Computed values

GGA-PBEsol gives LuYO3 in P21/m a volume of 15.8 Å³ per atom.

GGA-PBEsol gives tetragonal Y3Si2 (yttrium silicide) in P4/mbm a DOS near EF (about ±0.2 eV) of 0.849 states/eV per atom, a GH of 49.80 GPa, a polycrystalline Young's modulus (Hill) of 123.9 GPa, an elastic stiffness c11 of 167.4 GPa, an elastic stiffness c12 of 42.33 GPa and an elastic stiffness c13 of 49.93 GPa.

r²SCAN predicts that tetragonal Sc-Au-Ag compound ScAuAg2 in P4mm has a basal-plane resistivity due to electron-phonon scattering at 300 K of 15.80 μΩ cm, a phonon-limited resistivity along the c axis at 300 K of 11.19 μΩ cm, an electron-phonon coupling constant λ of 0.303 and a conduction-electron mean free path at 300 K of 10.30 nm.

r²SCAN predicts that rhombohedral NbS2 (niobium sulfide) in R-3m (-0.5% biaxial strain parallel to (0001)) has a DOS near EF (about ±0.2 eV) of 0.596 states/eV per atom and a Fermi velocity averaged over the Fermi surface of 4.471 10⁵ m/s.

HSE gives tetragonal BeCu2S4Si in I-42m a computed Eg^dir of 2.862 eV.

r²SCAN predicts that CsRbK2Au2Sb2 in Pm has a mean interatomic distance between rubidium and its 15 nearest neighbouring atoms of 4.043 Å and a mean interatomic distance between cesium and its 15 nearest neighbouring atoms of 4.028 Å.

PET-OMat-S (machine-learned potential) gives tetragonal Hf-Cu-In compound Hf2CuIn in P4/mmm a minimum optical phonon frequency ω_min at the Γ point (imaginary modes negative) of 72.84 cm⁻¹.

AM05 predicts that rhombohedral SrCaS2 (strontium calcium sulfide) in R-3m has a Debye temperature from elastic constants of 383.3 K.

r2SCAN0 gives triclinic Cd2Mg3ZnSe6 (cadmium magnesium zinc selenide) in P1 a computed Eg^dir of 3.582 eV.

r2SCAN+D3(BJ) gives Mg4Cl3FAt4 in I-42m (remark: without LO-TO splitting) a highest Γ-point phonon frequency of 329 cm⁻¹.

SCAN+rVV10 predicts that Pt3STeSe4 in P1 has a volume of 21.4 Å³ per atom.

GGA-PBEsol predicts that tetragonal Pt-Pd compound Pt2Pd3 in I4/mmm (+1% biaxial strain parallel to (110)) has a minimum optical phonon frequency ω_min at the Γ point (imaginary modes negative) of 61.67 cm⁻¹.